formula, system, method, remark, ionisation potential from the bulk valence band maximum at the higher-vacuum-level face [eV], ionisation energy from the bulk band edge (face with the lower vacuum level) [eV]
M-phase (P21/c) Hf0.5Zr0.5O2 (011) film with 8 layers of metal ions and vacuum on both sides, "Hf and Zr in alternate planes, with 1 HF taken up on each face per 38 Å² cell", one-shot HSE06 on r2SCAN+rVV10 orbitals and geometries, this method missed its lab check; sensitive to the arrangement of H; the k-mesh can miss a band edge, 8.36, 8.29